Simulation summary

When the Hg_Ga defect in wurtzite GaN (charge +1, spin 1, about Cs symmetry, nucleus: Hg with 4 N at 2.12 to 2.29 Å, part of the defect, 2.28 Å from the atom with the most spin) is calculated with DD-PBE0 on HSE06 geometries, the net spin on the atom (in its Voronoi cell) is 0.150 electrons.
We ran RPBE-D3//r²SCAN+rVV10 on hexafluorobutadiene adsorbed on hydroxylated bixbyite In2O3(111), with 3.4 bridging OH per nm² (coverage 0.56 per nm², intact) (remark: not checked against measurements; electrons probably enter the slab's conduction band, so it's sensitive to the cell and method; a lower structure may have been missed; a bond of the surface opens) and found that its adsorption energy (negative if bound) is -1.41 eV.
When a Zr atom (in C7H10NZr; bonded to N and 6 C, and to 2 O of the surface) of the adsorbed product of the step O-Zr(C5H5)(NMe2)2* → O-Zr(C5H5)(NMeCH2)* + HNMe2 (earlier: ZrCp(NMe2)3 binds at O-H and loses NMe2 as HNMe2) on hydroxylated monoclinic ZrO2(-111), with 4.5 bridging OH per nm² (coverage 0.75 per nm²) is calculated with HSE06 ΔSCF on r²SCAN+rVV10 geometries (remark: its lab check passed, but had no case like this; the product may have lower forms; less sure for a transition metal in a compound), the core-level Zr 3d5/2 binding-energy shift (relative to the substrate's own line) is -1.36 eV.
When cyclo[C(CH)CCHCHCH] adsorbed on Al-terminated Ni2Al3(10-11) is calculated with rev-vdW-DF2 (remark: this method missed its lab check), the formation energy (against CH4(g) and H2(g)) is 6.20 eV.
When a C atom (bonded to 3 H and N; one of 5 alike) of intact adsorbed ZrCp(NMe2)3 on bare m-HfO2(-111) surface (coverage 0.76 per nm²) is calculated with HSE06 ΔSCF on r²SCAN+rVV10 geometries (remark: its lab check passed, but had no case like this), the core-level C 1s binding energy (from the vacuum level of the adsorbate-free surface, calibrated to one measured line) is 290.43 eV.
We ran DFT (PBEsol) on the band of the Si-N stretch of NH2 bonded to Si (mixed with the motion of the slab's own bonds; rock of NH2 bonded to Si; 7 modes per cell) at the reacting site after the step N-MoF5* + NH3 → N-MoF4(NH2)* + HF (earlier: MoF6 binds at N-H and loses F as HF; one surface proton had also moved) on β-Si3N4(0001) with 6.0 NH2/nm² and 6.0 NH/nm² (1.5 nm² cell) (remark: not checked against measurements; the product may have lower forms) and found that its infrared intensity (per cell, field normal to the surface) is 60 km/mol.
We ran optB86b-vdW on r²SCAN geometries on titanium diffusion via vacancies in NbAl3 intermetallic (space group I4/mmm) (on Al's site, paired with a vacancy of Al) (remark: not checked against measurements; an upper bound; activation energies built on it missed their lab check) and found that its migration barrier (within the (001) plane) is 1.23 eV, its upper bound on the migration barrier (in all three dimensions) is 1.46 eV and its top of the highest hop in which the guest moves (above the lowest guest-vacancy pair) is 0.85 eV.
We ran DFT (PBEsol) on the (7 -1 1) surface plane of Ni (space group Fm-3m) (unreconstructed, vicinal to (100)) (remark: not checked against measurements) and found that its surface energy is 2.73 J/m².